DFT results

InGaZnO4 (amorphous, quench rate = 270 K/ps), O atom (bonded to 3 In and 1 Ga; 3.49 Å from the defect) at an O vacancy holding one H (charge -1; as H on metal; the missing O was bonded to 1 In, 1 Ga and 1 Zn; nearest metals Zn at 1.6 Å, In at 2.0 Å, Ga at 2.5 Å, Zn at 3.1 Å and Zn at 3.5 Å) / DFT-r2SCAN (remark: not checked against measurements; a learned potential made the glass; it may ionize in a larger cell; metals trap two of the electrons, and in HSE06 such forms are almost never as stable as charge +1; includes a lasting rearrangement of the glass; without the cell's charged background, about 0.2 eV higher per unit of positive charge; with the core hole its sign may differ) / initial-state oxygen 1s core-electron binding energy minus its mean value in the film without defects 0.04 eV / O 1s binding energy shift in the initial-state approximation, relative to the same atom without the defect 0.13 eV